r2SCAN+rVV10 gives a Br atom (bonded to Br; one of 2 alike) of gaseous bromine (Br2) (isolated molecule) a bond length Br-Br of 2.29 Å.

B2GP-PLYP-D3(BJ)//ωB97X-D3(BJ) gives the gas-phase DI channel e⁻ + CoBr(CO) → 2e⁻ + Co(CO)⁺ + Br (remark: not checked against measurements) a thermochemical threshold energy at 0 K of 11.00 eV.

r²SCAN gives an extra W atom in amorphous Pd80Si20 (relaxed from the largest voids, mean over sites) (remark: not checked against measurements; a learned potential made the glass) a solution energy (against bulk W) of 1.59 eV and a solution energy at the easiest hop's saddle (against bulk W) of 2.63 eV.

r²SCAN gives v_Al in Pd2Al3 [P-3m1, No. 164] (site of multiplicity 1 and symmetry -3m.) a relaxation volume (135-site supercell) of -5.4 Å³.

transition-state theory on HSE06-D3(BJ)//r2SCAN+rVV10 with a ωB97M-V cluster correction gives the etch step (*O)(*Si)(*SiF)SiF + HF(g) → (*Si)(*SiF)SiF2···*OH (HF adding across the Si-O back bond; O inserted in one of its back bonds) on F/Si(100)-(2×1) with F-Si-Si-F dimers (1.18 nm² cell) (remark: r2SCAN+rVV10 missed its lab check on barriers) a log10 of the rate of crossing the barrier in s⁻¹ (from the gas at 1 Torr, per free site, 25 °C) of -11.7, a log10 of the rate of crossing the barrier in s⁻¹ (from the gas at 1 Torr, per free site, 250 °C) of -5.5, a log10 of the rate of crossing the barrier in s⁻¹ (from the gas at 1 Torr, per free site, 600 °C) of -2.2, a log10 of the rate constant of crossing the barrier in s⁻¹ (from the adsorbed state, 25 °C) of -7.8, a log10 of the rate constant of crossing the barrier in s⁻¹ (from the adsorbed state, 250 °C) of 0.6 and a log10 of the rate constant of crossing the barrier in s⁻¹ (from the adsorbed state, 600 °C) of 5.0.

B2GP-PLYP-D3(BJ)//ωB97X-D3(BJ) predicts that gaseous MeNHNH2 (name: methylhydrazine) has a vertical ionization energy of 9.38 eV and an adiabatic ionization energy of 7.45 eV.

harmonic transition-state theory on rev-vdW-DF2 predicts that *Mo(NH2)Br4 → *Mo(HBr)(NH)Br3 on β-Mo2N(001) (Mo/N termination) (remark: this method missed its lab check on barriers) has a log10 of the forward rate constant in s⁻¹ (200 °C) of -2.6, a log10 of the forward rate constant in s⁻¹ (300 °C) of 0.2, a log10 of the forward rate constant in s⁻¹ (400 °C) of 2.2 and a log10 of the backward rate constant in s⁻¹ (300 °C) of 10.3.

RPBE//r2SCAN+rVV10 predicts that butylphosphonic acid adsorbed on bare cubic TaN(100), distorted (1.54 nm² cell) (remark: not checked against measurements; a structure isn't fully relaxed; its electronic state is in doubt; the adsorbed molecule has all but reacted; the ideal slab's distortion is peculiar to this cell) has a molecular adsorption energy (negative if bound) of -1.00 eV.